Simulation summary

unterminated Ru(0001) versus AlN(0001) bearing three NH$_{2}$ and one NH$_{3}$ per four top-layer Al atoms (one on each atom), initial uptake of (2,4-dimethylpentadienyl)(ethylcyclopentadienyl)ruthenium with no inhibitor, under 10 Pa of precursor; transition-state theory on optB88-vdW//r²SCAN+rVV10 (no better than guessing on published processes) (remark: r2SCAN+rVV10 missed its lab check on sticking probabilities; first steps on ideal surfaces, not a film's selectivity; this approach missed its lab check on selectivity; uptake on AlN may be too high; uptake on Ru(0001) may be too high); log10 of the ratio of the uptake rate on Ru(0001) to that on AlN at 150 °C: 25.0; log10 of the ratio of the uptake rate on Ru(0001) to that on AlN at 250 °C: 21.2; log10 of the ratio of the uptake rate on Ru(0001) to that on AlN at 350 °C: 18.6